Computed values

Within r²SCAN+rVV10, intragranular diffusion of Ru in bulk Cu (remark: the same calculation in r2SCAN missed its lab check) is found to have a Ru_Cu–V_Cu pair migration barrier of 1.28 eV.